Calculated properties

Compound	lab value	Method	Remark	Result
PbHf0.25Ti0.75O3/KTaO3 on PbHf0.25Ti0.75O3(001)	-	a dielectric-dependent hybrid with spin–orbit coupling	-	band offset VBM(PbHf0.25Ti0.75O3) − VBM(KTaO3) 1.060 eV; calculated band gap Eg of PbHf0.25Ti0.75O3 2.509 eV; calculated band gap Eg of KTaO3 3.784 eV
Zn0.875Cd0.125S0.6875Te0.3125/GaAs on GaAs(110)	-	HSE06 with spin–orbit coupling	-	band offset VBM(Zn0.875Cd0.125S0.6875Te0.3125) − VBM(GaAs) -0.629 eV; calculated band gap Eg of Zn0.875Cd0.125S0.6875Te0.3125 1.933 eV; calculated band gap Eg of GaAs 1.304 eV
LaScO3/Ba0.5Pb0.5Hf0.75Ti0.25O3 heterojunction on PrScO3(001)	-	a dielectric-dependent hybrid with spin–orbit coupling	-	band offset VBM(LaScO3) − VBM(Ba0.5Pb0.5Hf0.75Ti0.25O3) -0.601 eV; calculated band gap Eg of LaScO3 6.182 eV; calculated band gap Eg of Ba0.5Pb0.5Hf0.75Ti0.25O3 3.696 eV
K0.5Ag0.5Ta0.75Nb0.25O3/LaScO3 heterojunction on GdScO3(001)	-	a dielectric-dependent hybrid with spin–orbit coupling	-	band offset VBM(K0.5Ag0.5Ta0.75Nb0.25O3) − VBM(LaScO3) 0.264 eV; calculated band gap Eg of K0.5Ag0.5Ta0.75Nb0.25O3 3.219 eV; calculated band gap Eg of LaScO3 6.209 eV
Ba0.5Pb0.5Zr0.5Sn0.5O3/BaZrO3 heterojunction on Ba0.5Pb0.5Zr0.5Sn0.5O3(001)	-	a dielectric-dependent hybrid with spin–orbit coupling	-	band offset VBM(Ba0.5Pb0.5Zr0.5Sn0.5O3) − VBM(BaZrO3) 0.515 eV; calculated band gap Eg of Ba0.5Pb0.5Zr0.5Sn0.5O3 4.588 eV; calculated band gap Eg of BaZrO3 5.260 eV
In0.3125Al0.6875N/In0.375Ga0.625N heterojunction on In0.375Ga0.625N(0001)	-	HSE06 with spin–orbit coupling	this method failed a lab check: barrier for holes	band offset VBM(In0.3125Al0.6875N) − VBM(In0.375Ga0.625N) -0.349 eV
β-Al1.5In0.25Ga0.25O3/β-Al1.5In0.5O3 heterojunction on β-Ga2O3(001)	-	a dielectric-dependent hybrid with spin–orbit coupling	this method failed a lab check: barrier for holes	band offset VBM(β-Al1.5In0.25Ga0.25O3) − VBM(β-Al1.5In0.5O3) -0.057 eV
β-Al0.75Ga1.25O3/β-Ga2O3 heterojunction on β-Ga2O3(010)	-	a dielectric-dependent hybrid with spin–orbit coupling	this method failed a lab check: barrier for holes	band offset VBM(β-Al0.75Ga1.25O3) − VBM(β-Ga2O3) 0.008 eV
BaZrO3/Ba0.5Pb0.5SnO3 heterojunction on Ba0.5Pb0.5SnO3(001)	-	a dielectric-dependent hybrid with spin–orbit coupling	-	band offset VBM(BaZrO3) − VBM(Ba0.5Pb0.5SnO3) -0.256 eV; calculated band gap Eg of BaZrO3 5.289 eV; calculated band gap Eg of Ba0.5Pb0.5SnO3 3.025 eV
β-Al1.5Ga0.5O3/β-Al0.75Ga1.25O3 heterojunction on β-Al0.75Ga1.25O3(001)	-	a dielectric-dependent hybrid with spin–orbit coupling	this method failed a lab check: barrier for holes	band offset VBM(β-Al1.5Ga0.5O3) − VBM(β-Al0.75Ga1.25O3) -0.225 eV
BiScO3/SrHf0.5Ge0.5O3 heterojunction on BiScO3(001)	-	a dielectric-dependent hybrid with spin–orbit coupling	-	band offset VBM(BiScO3) − VBM(SrHf0.5Ge0.5O3) 1.030 eV; calculated band gap Eg of BiScO3 3.488 eV; calculated band gap Eg of SrHf0.5Ge0.5O3 6.769 eV
Ge/AlAs0.8125P0.1875 on GaAs(110)	-	HSE06 with spin–orbit coupling	-	band offset VBM(Ge) − VBM(AlAs0.8125P0.1875) 1.338 eV; calculated band gap Eg of Ge 0.711 eV; calculated band gap Eg of AlAs0.8125P0.1875 1.986 eV
Al0.25Ga0.75As0.5P0.5/Ge heterojunction on Ge(110)	-	HSE06 with spin–orbit coupling	-	band offset VBM(Al0.25Ga0.75As0.5P0.5) − VBM(Ge) -0.913 eV; calculated band gap Eg of Al0.25Ga0.75As0.5P0.5 1.917 eV; calculated band gap Eg of Ge 0.716 eV
Mg0.125Cd0.1875Zn0.6875O/Cd0.1875Zn0.8125O on Cd0.1875Zn0.8125O(0001)	-	HSE06 with spin–orbit coupling	this method failed a lab check: barrier for holes	band offset VBM(Mg0.125Cd0.1875Zn0.6875O) − VBM(Cd0.1875Zn0.8125O) -0.148 eV
Hg0.5Mg0.5S0.5Te0.5/InP0.5Sb0.5 heterojunction on InP0.5Sb0.5(110)	-	HSE06 with spin–orbit coupling	-	band offset VBM(Hg0.5Mg0.5S0.5Te0.5) − VBM(InP0.5Sb0.5) -0.628 eV; calculated band gap Eg of Hg0.5Mg0.5S0.5Te0.5 1.120 eV; calculated band gap Eg of InP0.5Sb0.5 0.466 eV
In0.0625Al0.6875Ga0.25Sb/Cd0.375Mg0.625Se0.625Te0.375 heterojunction on InAs(110)	-	HSE06 with spin–orbit coupling	-	band offset VBM(In0.0625Al0.6875Ga0.25Sb) − VBM(Cd0.375Mg0.625Se0.625Te0.375) 1.429 eV; calculated band gap Eg of In0.0625Al0.6875Ga0.25Sb 1.206 eV; calculated band gap Eg of Cd0.375Mg0.625Se0.625Te0.375 2.171 eV
β-Al0.75Ga1.25O3/β-In0.25Ga1.75O3 heterojunction on β-Al0.75In0.25GaO3(−201)	-	a dielectric-dependent hybrid with spin–orbit coupling	this method failed a lab check: barrier for holes	band offset VBM(β-Al0.75Ga1.25O3) − VBM(β-In0.25Ga1.75O3) -0.232 eV
KNbO3/Ca0.5Pb0.5SnO3 heterojunction on SrTiO3(001)	-	a dielectric-dependent hybrid with spin–orbit coupling	-	band offset VBM(KNbO3) − VBM(Ca0.5Pb0.5SnO3) -0.936 eV; calculated band gap Eg of KNbO3 2.983 eV; calculated band gap Eg of Ca0.5Pb0.5SnO3 3.514 eV
K0.5Ag0.5TaO3/Ca0.5Pb0.5SnO3 heterojunction on Ca0.5Pb0.5SnO3(001)	-	a dielectric-dependent hybrid with spin–orbit coupling	-	band offset VBM(K0.5Ag0.5TaO3) − VBM(Ca0.5Pb0.5SnO3) -0.503 eV; calculated band gap Eg of K0.5Ag0.5TaO3 3.566 eV; calculated band gap Eg of Ca0.5Pb0.5SnO3 3.340 eV
Ge/AlAs0.6875P0.3125 heterojunction on Ge(110)	-	HSE06 with spin–orbit coupling	-	band offset VBM(Ge) − VBM(AlAs0.6875P0.3125) 1.358 eV; calculated band gap Eg of Ge 0.716 eV; calculated band gap Eg of AlAs0.6875P0.3125 1.984 eV
PbZrO3/LaInO3 on PbZrO3(001)	-	a dielectric-dependent hybrid with spin–orbit coupling	-	band offset VBM(PbZrO3) − VBM(LaInO3) 0.663 eV; calculated band gap Eg of PbZrO3 3.495 eV; calculated band gap Eg of LaInO3 4.772 eV
NaTaO3/AgTa0.5Sb0.5O3 on NaTaO3(001)	-	a dielectric-dependent hybrid with spin–orbit coupling	-	band offset VBM(NaTaO3) − VBM(AgTa0.5Sb0.5O3) -0.758 eV; calculated band gap Eg of NaTaO3 4.481 eV; calculated band gap Eg of AgTa0.5Sb0.5O3 3.767 eV
CdS/InP heterojunction on InP(110)	the interface of InP with CdS: valence band offset = 0.77 eV (in size, (100) face, crystalline CdS on InP(100), photoemission)	HSE06 with spin–orbit coupling	-	band offset VBM(CdS) − VBM(InP) -0.910 eV; calculated band gap Eg of CdS 2.087 eV; calculated band gap Eg of InP 1.384 eV
BaHf0.75Ge0.25O3/BaSnO3 on NdScO3(001)	-	a dielectric-dependent hybrid with spin–orbit coupling	-	band offset VBM(BaHf0.75Ge0.25O3) − VBM(BaSnO3) 0.212 eV; calculated band gap Eg of BaHf0.75Ge0.25O3 6.030 eV; calculated band gap Eg of BaSnO3 3.632 eV